Computed values

GdTe2 [P4/nmm, No. 129], (100) surface plane, 11.0 Å film by HISS (remark: doubtful: it includes the strain energy of another functional's geometry) → surface energy γ 0.5 J m⁻²